DFT results

Crystal; Space group; Case; Theory; Result
Cd₃SeTe₂; Imm2; +0.75% isotropic strain within the (001) plane; DFT-PBEsol; electron effective mass 0.05 m₀
InAlN₂; P3m1; -; DFT-PBEsol; B_0 162 GPa